formula; system; theory; result
L12 Pd3Cu; -; MEAM (force field); compression modulus 185 GPa
face-centered cubic aluminium; +2% uniaxial strain along [001]; PBE; "(ρλ)_ab 5.147 10⁻¹⁶ Ω m²; ρλ figure of merit for c-axis transport 4.922 10⁻¹⁶ Ω m²; E_strain 1.476 meV atom⁻¹; uniaxial stress (+ tensile, − compressive) 1.698 GPa"